Relaxed structures from a DFT study of Al on Cd's site at the perfect screw dislocation in CdTe (F-43m)

They can include metastable forms and reference structures, such as a clean host or a free molecule. Learned potentials proposed many of the starting structures, and made any amorphous part.

The defect in the dipole's cell (AlCd287Te288, charge -1), relaxed in r2SCAN:
576
Lattice="24.4714 -22.6404 2.3182 23.7863 22.6404 -2.3204 0 0 18.5481" pbc="T T T"
Cd 33.042 11.847 -0.9
Cd 30.346 8.078 -0.791
Cd 16.954 11.732 -0.823
Te 16.958 14.561 -0.798
Te 27.678 7.109 -0.664
Cd 22.302 7.976 -0.656
Te 22.314 10.813 -0.656
Te 30.358 10.912 -0.721
Cd 24.981 11.786 -0.622
Te 24.976 14.62 -0.471
Cd 19.613 15.505 -0.513
Cd 27.642 15.596 -0.52
Te 19.544 18.341 -0.243
Te 27.578 18.424 -0.232
Cd 22.205 19.314 -0.156
Te 2.274 -0.471 0.237
Cd 45.104 0.397 0.348
Cd 4.933 0.508 0.285
Cd 14.454 -3.31 0.479
Te 42.446 -0.622 0.478
Te 10.299 -0.44 0.507
Te 4.896 3.337 0.55
Cd 7.561 4.289 0.747
Cd 39.74 4.162 0.792
Te 7.565 7.126 0.801
Cd 37.076 0.266 0.87
Te 39.731 7 0.984
Cd 36.197 -6.982 1.1
Te 37.085 3.137 1.058
Cd 10.248 8.022 1.077
Te 36.579 -4.129 1.171
Cd 34.39 8.032 1.246
Cd 12.955 11.692 1.181
Te 12.942 3.246 1.284
Te 15.61 7.017 1.34
Cd 11.924 -6.963 1.407
Cd 12.919 0.408 1.401
Te 34.377 10.871 1.394
Cd 15.625 4.175 1.523
Te 31.696 7.146 1.516
Cd 18.287 7.946 1.548
Te 18.299 10.784 1.501
Te 9.253 -7.954 1.613
Te 34.348 -0.32 1.634
Cd 31.683 4.319 1.569
Cd 29.002 11.836 1.609
Te 11.932 -4.129 1.724
Te 20.989 3.246 1.724
Te 29.023 3.349 1.749
Te 23.656 7.056 1.668
Cd 26.322 8.03 1.656
Te 26.333 10.866 1.691
Cd 20.968 11.741 1.66
Te 18.348 -0.571 1.846
Cd 23.652 4.222 1.784
Te 20.968 14.577 1.794
Te 28.997 14.67 1.781
Cd 23.631 15.553 1.857
Cd 6.455 -3.235 1.979
Cd 34.179 -3.082 2.007
Cd 21.005 0.413 1.968
Cd 29.024 0.528 1.988
Te 26.386 -0.478 2.055
Te 23.553 18.379 2.148
Cd 26.215 19.36 2.108
Te 23.877 -4.274 2.48
Cd 18.521 -3.355 2.516
Cd 26.531 -3.288 2.508
Te 31.76 -4.243 2.551
Te 46.506 -0.516 2.628
Te 6.281 -0.445 2.585
Cd 0.913 0.466 2.572
Cd 23.984 -18.432 2.839
Te 29.347 -7.991 2.848
Cd 23.953 -7.101 2.777
Te 15.869 -4.304 2.805
Cd 41.076 0.269 2.842
Cd 8.93 0.531 2.83
Te 21.314 -19.409 2.913
Te 26.674 -11.787 2.944
Te 21.29 -8.071 2.853
Cd 43.714 4.135 2.922
Te 23.992 -15.594 2.965
Cd 26.663 -14.627 2.972
Cd 21.297 -10.906 2.981
Cd 29.345 -10.833 3.026
Cd 32.036 -7.093 2.971
Cd 18.622 -14.697 3.093
Cd 15.926 -7.123 3.107
Te 41.04 3.133 3.086
Te 8.917 3.357 3.076
Te 18.626 -11.86 3.15
Te 34.721 -11.771 3.246
Te 38.283 -0.684 3.308
Cd 38.398 7.996 3.321
Te 37.468 -8.102 3.391
Al 37.814 -3.326 3.355
Cd 35.746 4.195 3.378
Te 11.594 7.057 3.419
Cd 13.263 -10.816 3.508
Te 35.726 7.039 3.534
Te 14.291 10.793 3.534
Cd 11.593 4.212 3.57
Te 13.258 -7.977 3.682
Cd 14.284 7.953 3.654
Cd 33.04 11.847 3.732
Cd 40.107 -7.158 3.836
Te 14.301 -0.659 3.84
Cd 30.344 8.079 3.843
Cd 16.965 11.729 3.809
Te 16.955 3.202 3.87
Te 33.059 3.348 3.852
Te 19.633 7.007 3.878
Te 30.356 10.912 3.914
Te 16.968 14.569 3.868
Cd 7.889 -7.024 3.956
Cd 19.623 4.168 4.021
Te 27.676 7.109 3.972
Cd 22.299 7.979 3.979
Te 22.312 10.816 3.982
Cd 24.98 11.789 4.013
Cd 16.945 0.354 4.116
Cd 33.034 0.527 4.066
Te 25.008 3.296 4.112
Cd 27.666 4.278 4.065
Cd 19.637 15.514 4.118
Cd 27.64 15.599 4.115
Cd 10.464 -3.179 4.164
Te 24.974 14.624 4.168
Te 40.071 -4.311 4.301
Te 7.818 -4.186 4.261
Te 22.377 -0.52 4.313
Te 30.396 -0.442 4.312
Cd 42.779 -3.269 4.399
Cd 25.03 0.468 4.355
Te 19.54 18.343 4.423
Te 27.574 18.427 4.402
Cd 22.206 19.317 4.488
Te 19.875 -4.308 4.849
Te 27.929 -4.225 4.834
Cd 22.527 -3.328 4.78
Cd 30.584 -3.211 4.943
Te 2.274 -0.469 4.868
Cd 4.934 0.508 4.919
Cd 45.154 0.431 4.974
Te 25.352 -19.343 5.144
Te 25.318 -8.027 5.102
Cd 27.984 -7.057 5.149
Cd 14.449 -3.311 5.113
Te 42.475 -0.542 5.141
Te 10.296 -0.442 5.145
Cd 28.019 -18.37 5.189
Cd 19.941 -7.131 5.167
Te 4.896 3.336 5.185
Te 28.025 -15.533 5.292
Cd 22.628 -14.681 5.286
Te 22.648 -11.839 5.294
Cd 25.316 -10.866 5.256
Te 33.444 -7.919 5.337
Te 19.958 -15.658 5.396
Cd 30.697 -14.57 5.427
Te 30.721 -11.727 5.358
Te 17.277 -8.075 5.416
Cd 39.767 4.188 5.435
Cd 7.562 4.288 5.383
Te 7.567 7.125 5.438
Cd 17.281 -10.909 5.477
Cd 33.404 -10.775 5.54
Te 36.354 -4.177 5.474
Cd 36.168 -7.068 5.643
Te 39.741 7.026 5.616
Cd 37.038 0.482 5.731
Te 37.071 3.295 5.713
Cd 10.252 8.023 5.712
Te 14.6 -11.806 5.797
Cd 12.935 11.759 5.818
Te 12.941 3.243 5.922
Cd 34.385 8.031 5.871
Cd 11.923 -6.964 6.042
Cd 12.916 0.405 6.038
Te 15.616 7.005 5.999
Te 34.375 10.871 6.025
Te 31.698 7.127 6.139
Te 18.301 10.784 6.139
Te 9.252 -7.954 6.247
Cd 15.627 4.164 6.169
Cd 31.693 4.295 6.176
Cd 18.292 7.946 6.184
Cd 28.999 11.843 6.241
Te 23.653 7.058 6.302
Cd 26.319 8.033 6.29
Te 26.332 10.868 6.325
Cd 20.969 11.744 6.301
Te 11.929 -4.13 6.359
Te 34.403 -0.413 6.407
Te 20.984 3.245 6.356
Te 29.027 3.34 6.377
Cd 23.646 4.224 6.416
Te 20.965 14.58 6.436
Te 28.998 14.676 6.415
Te 18.342 -0.57 6.48
Cd 23.629 15.555 6.499
Cd 6.453 -3.234 6.615
Cd 20.998 0.413 6.598
Cd 29.045 0.517 6.624
Te 26.398 -0.477 6.685
Cd 26.218 19.362 6.746
Cd 38.765 -3.412 6.835
Te 23.555 18.382 6.79
Te 23.896 -4.269 7.108
Cd 18.514 -3.355 7.146
Cd 26.554 -3.29 7.123
Te 6.279 -0.444 7.222
Cd 0.924 0.468 7.208
Te 32.017 -4.185 7.251
Te 46.519 -0.512 7.261
Cd 23.96 -7.096 7.408
Te 15.865 -4.305 7.438
Te 21.326 -19.382 7.541
Cd 23.999 -18.415 7.47
Te 21.297 -8.064 7.486
Te 29.36 -7.971 7.481
Cd 34.614 -3.056 7.494
Cd 41.087 0.389 7.532
Cd 8.928 0.532 7.468
Te 23.997 -15.58 7.599
Cd 26.668 -14.614 7.606
Te 26.681 -11.775 7.579
Cd 21.305 -10.898 7.613
Cd 32.038 -7.034 7.625
Cd 18.634 -14.682 7.725
Cd 29.353 -10.814 7.658
Cd 15.926 -7.124 7.742
Te 41.098 3.227 7.732
Te 8.917 3.357 7.713
Te 18.633 -11.846 7.784
Te 38.463 -0.664 7.847
Te 34.721 -11.771 7.883
Te 37.432 -8.037 8.017
Cd 38.407 8.008 7.959
Cd 13.262 -10.816 8.142
Cd 35.716 4.264 8.057
Te 11.592 7.056 8.057
Cd 11.593 4.212 8.208
Te 35.72 7.094 8.183
Te 14.274 10.814 8.164
Te 13.258 -7.978 8.317
Cd 14.273 7.973 8.293
Cd 33.041 11.848 8.365
Cd 40.109 -7.2 8.527
Te 14.299 -0.659 8.478
Te 16.956 3.199 8.516
Te 33.041 3.377 8.494
Te 19.636 7.002 8.514
Cd 30.341 8.085 8.457
Te 30.356 10.916 8.542
Cd 16.964 11.688 8.464
Te 16.973 14.52 8.539
Cd 7.891 -7.021 8.59
Te 27.676 7.11 8.602
Cd 22.301 7.976 8.617
Te 22.316 10.813 8.618
Cd 33.025 0.561 8.722
Te 25.004 3.299 8.741
Cd 19.625 4.163 8.658
Cd 27.664 4.277 8.687
Cd 24.982 11.79 8.65
Cd 10.463 -3.177 8.801
Cd 16.944 0.351 8.755
Te 24.979 14.624 8.804
Cd 19.627 15.505 8.767
Cd 27.644 15.601 8.753
Te 7.817 -4.184 8.896
Te 22.372 -0.518 8.941
Te 40.132 -4.394 9.044
Te 30.395 -0.449 8.953
Cd 25.025 0.47 8.972
Te 27.578 18.43 9.04
Cd 42.758 -3.337 9.122
Te 19.583 18.327 9.111
Cd 22.233 19.321 9.145
Cd 22.519 -3.327 9.394
Te 19.869 -4.308 9.477
Te 27.936 -4.222 9.458
Cd 30.604 -3.244 9.523
Te 2.276 -0.467 9.509
Cd 45.179 0.431 9.618
Cd 4.936 0.51 9.559
Te 25.319 -8.02 9.737
Cd 14.449 -3.311 9.749
Te 25.353 -19.342 9.778
Cd 28.02 -18.373 9.825
Cd 19.946 -7.13 9.801
Cd 27.983 -7.051 9.778
Te 36.114 -4.139 9.843
Te 42.52 -0.56 9.763
Te 10.295 -0.44 9.783
Te 4.898 3.338 9.822
Cd 19.988 -18.456 9.888
Te 28.021 -15.536 9.927
Cd 22.649 -14.658 9.926
Te 22.656 -11.821 9.931
Cd 25.326 -10.857 9.892
Te 19.978 -15.618 10.034
Te 30.704 -11.738 9.993
Te 33.391 -7.954 9.978
Cd 7.564 4.291 10.021
Cd 30.693 -14.579 10.062
Cd 17.286 -10.902 10.113
Te 17.28 -8.069 10.052
Cd 39.762 4.201 10.078
Te 7.569 7.128 10.074
Cd 33.386 -10.803 10.18
Cd 36.06 -6.98 10.25
Cd 37.053 0.44 10.232
Te 37.076 3.27 10.324
Te 39.741 7.038 10.258
Te 14.604 -11.794 10.433
Cd 10.255 8.027 10.35
Cd 12.927 11.823 10.438
Cd 34.38 8.058 10.527
Te 12.94 3.245 10.561
Te 15.609 7.015 10.636
Cd 11.924 -6.963 10.678
Cd 12.917 0.406 10.677
Te 34.375 10.893 10.668
Cd 15.623 4.173 10.809
Cd 31.657 4.349 10.789
Te 31.686 7.171 10.77
Cd 18.295 7.922 10.827
Te 18.311 10.755 10.784
Te 9.252 -7.952 10.882
Te 23.657 7.057 10.939
Cd 26.323 8.033 10.923
Cd 20.974 11.731 10.941
Cd 29.004 11.84 10.876
Te 11.929 -4.128 10.994
Te 34.418 -0.451 11.016
Te 20.987 3.246 10.995
Te 29.013 3.345 11.007
Te 26.335 10.868 10.961
Te 18.344 -0.572 11.117
Cd 23.65 4.223 11.052
Te 20.978 14.564 11.072
Te 29 14.674 11.053
Cd 23.635 15.55 11.137
Cd 38.576 -3.309 11.241
Cd 20.999 0.414 11.231
Cd 29.022 0.518 11.238
Cd 6.457 -3.232 11.253
Te 26.375 -0.469 11.312
Te 23.574 18.375 11.441
Cd 26.231 19.363 11.39
Te 23.865 -4.274 11.73
Cd 26.511 -3.282 11.712
Cd 18.517 -3.356 11.781
Te 31.949 -4.183 11.909
Te 46.528 -0.511 11.913
Te 6.28 -0.442 11.862
Cd 0.93 0.47 11.854
Cd 23.96 -7.099 12.046
Cd 34.608 -3.195 11.997
Cd 24.014 -18.413 12.112
Te 21.295 -8.063 12.124
Te 29.338 -7.978 12.12
Te 15.866 -4.302 12.075
Cd 41.123 0.37 12.125
Cd 8.929 0.535 12.107
Te 21.345 -19.38 12.186
Te 24.003 -15.578 12.238
Cd 26.673 -14.615 12.245
Te 26.677 -11.777 12.218
Cd 21.306 -10.897 12.253
Cd 29.349 -10.82 12.297
Cd 32.007 -7.024 12.257
Cd 18.635 -14.676 12.367
Te 18.633 -11.841 12.422
Cd 15.927 -7.121 12.378
Te 38.461 -0.635 12.403
Te 41.098 3.215 12.362
Te 8.917 3.361 12.352
Te 34.725 -11.768 12.519
Te 37.389 -7.971 12.611
Cd 38.405 8.016 12.6
Cd 35.73 4.249 12.671
Te 11.592 7.063 12.696
Cd 13.266 -10.808 12.78
Cd 11.594 4.218 12.846
Te 35.725 7.085 12.816
Te 14.254 10.849 12.79
Cd 14.266 8.005 12.923
Te 13.259 -7.97 12.954
Cd 33.043 11.851 13.016
Cd 40.076 -7.145 13.142
Te 14.302 -0.658 13.117
Te 16.96 3.197 13.148
Te 33.024 3.447 13.094
Cd 30.339 8.092 13.107
Cd 16.954 11.687 13.084
Te 16.977 14.516 13.114
Cd 7.894 -7.023 13.229
Cd 32.989 0.644 13.224
Te 19.64 6.998 13.161
Te 27.675 7.114 13.241
Te 30.356 10.923 13.185
Cd 19.63 4.16 13.302
Cd 27.664 4.282 13.322
Cd 22.306 7.971 13.257
Te 22.319 10.808 13.261
Cd 24.985 11.784 13.289
Cd 10.467 -3.177 13.438
Cd 16.948 0.349 13.393
Te 25.005 3.3 13.381
Te 24.98 14.618 13.445
Cd 19.625 15.507 13.385
Cd 27.645 15.595 13.392
Te 40.005 -4.332 13.509
Te 7.821 -4.185 13.533
Te 22.364 -0.518 13.58
Te 30.382 -0.428 13.566
Cd 25.014 0.471 13.609
Cd 42.662 -3.364 13.742
Te 19.555 18.324 13.711
Te 27.586 18.424 13.682
Cd 22.204 19.318 13.768
Cd 22.513 -3.327 14.03
Te 19.864 -4.309 14.115
Te 27.821 -4.243 14.073
Cd 30.437 -3.232 14.099
Te 2.278 -0.467 14.155
Cd 4.936 0.512 14.2
Cd 45.146 0.412 14.259
Te 25.361 -19.34 14.421
Te 25.31 -8.029 14.38
Cd 19.943 -7.131 14.439
Cd 27.979 -7.07 14.425
Cd 14.454 -3.311 14.389
Te 42.484 -0.575 14.405
Te 10.298 -0.439 14.419
Cd 19.983 -18.459 14.523
Cd 28.026 -18.371 14.465
Cd 25.321 -10.865 14.533
Te 36.128 -4.115 14.467
Te 4.899 3.341 14.464
Te 28.023 -15.535 14.567
Cd 22.65 -14.663 14.564
Te 22.652 -11.826 14.571
Te 30.702 -11.738 14.633
Te 33.383 -7.961 14.598
Te 19.978 -15.622 14.671
Cd 30.695 -14.579 14.7
Te 17.277 -8.068 14.69
Cd 39.765 4.198 14.704
Cd 7.565 4.296 14.661
Te 7.572 7.133 14.713
Cd 17.286 -10.9 14.752
Cd 33.385 -10.811 14.813
Cd 37.13 0.43 14.801
Cd 36.035 -6.958 14.886
Te 39.741 7.034 14.892
Te 37.081 3.263 14.951
Cd 10.257 8.035 14.991
Te 14.603 -11.788 15.073
Cd 12.917 11.874 15.07
Te 12.942 3.247 15.197
Cd 34.392 8.033 15.17
Cd 11.926 -6.962 15.317
Cd 12.919 0.408 15.313
Te 15.614 7.015 15.252
Te 34.379 10.874 15.309
Cd 15.626 4.174 15.437
Cd 31.669 4.344 15.438
Te 31.69 7.168 15.415
Te 18.3 10.779 15.42
Te 9.254 -7.95 15.524
Cd 18.292 7.944 15.463
Cd 29.004 11.837 15.522
Te 11.932 -4.127 15.633
Te 34.375 -0.172 15.575
Te 20.992 3.242 15.638
Te 29.016 3.358 15.646
Te 23.659 7.053 15.581
Cd 26.325 8.029 15.567
Te 26.336 10.864 15.603
Cd 20.967 11.743 15.573
Cd 23.655 4.219 15.696
Te 20.961 14.576 15.708
Te 29.001 14.671 15.693
Cd 34.054 -2.904 15.779
Te 18.348 -0.573 15.758
Cd 29.003 0.536 15.845
Cd 23.624 15.548 15.77
Cd 38.698 -3.42 15.919
Cd 6.462 -3.234 15.891
Te 26.366 -0.468 15.948
Cd 21.004 0.41 15.879
Cd 26.221 19.358 16.021
Te 23.562 18.375 16.062
Te 23.842 -4.278 16.375
Cd 18.522 -3.357 16.425
Cd 26.481 -3.279 16.37
Te 31.759 -4.224 16.492
Te 6.283 -0.444 16.499
Cd 0.912 0.467 16.492
Te 46.507 -0.515 16.555
Cd 23.95 -7.103 16.685
Te 15.869 -4.303 16.715
Cd 8.931 0.535 16.742
Te 21.335 -19.394 16.821
Cd 24.003 -18.421 16.75
Te 21.287 -8.068 16.763
Te 29.353 -7.978 16.767
Cd 41.07 0.358 16.764
Te 24.001 -15.585 16.877
Cd 26.671 -14.619 16.885
Te 26.679 -11.78 16.858
Cd 21.302 -10.901 16.891
Cd 29.35 -10.822 16.942
Cd 32.047 -7.076 16.903
Cd 18.635 -14.68 17.004
Cd 15.927 -7.122 17.018
Te 38.422 -0.692 17.019
Te 41.084 3.201 16.996
Te 8.919 3.36 16.989
Te 18.63 -11.845 17.06
Te 34.728 -11.758 17.156
Cd 38.403 7.999 17.239
Te 37.391 -7.921 17.253
Cd 35.762 4.197 17.335
Te 11.595 7.063 17.332
Cd 13.264 -10.813 17.422
Te 14.273 10.832 17.391
Cd 11.595 4.218 17.481
Te 35.732 7.043 17.46
Cd 14.276 7.99 17.542
Te 13.259 -7.974 17.594
Cd 40.127 -7.087 17.689
Te 14.303 -0.658 17.753
Te 16.959 3.2 17.782
Te 33.032 3.451 17.754
Te 19.635 7.005 17.794
Cd 7.892 -7.022 17.869
Cd 32.927 0.654 17.921
Cd 19.627 4.166 17.936
Cd 16.948 0.352 18.03
Te 25.011 3.295 18.025
Cd 27.671 4.277 17.973
Cd 10.469 -3.178 18.076
Te 39.941 -4.382 18.239
Te 7.822 -4.185 18.174
Te 22.377 -0.52 18.226
Te 30.336 -0.413 18.199
Cd 42.556 -3.434 18.319
Cd 25.03 0.467 18.264
Te 27.81 -4.245 18.718
Cd 22.523 -3.328 18.692
Te 19.871 -4.309 18.761
Cd 30.412 -3.19 18.771
Te 25.304 -8.033 19.016
Te 25.353 -19.342 19.061
Cd 28.02 -18.368 19.103
Cd 19.941 -7.132 19.08
Cd 27.972 -7.073 19.062
Cd 19.971 -18.473 19.155
Te 28.029 -15.53 19.205
Cd 22.642 -14.67 19.2
Te 22.648 -11.832 19.208
Cd 25.316 -10.869 19.169
Te 19.971 -15.634 19.308
Cd 30.702 -14.563 19.336
Te 30.729 -11.718 19.271
Te 17.276 -8.075 19.329
Te 33.486 -7.901 19.251
Cd 17.282 -10.908 19.391
Cd 33.414 -10.763 19.446
Te 14.601 -11.803 19.712
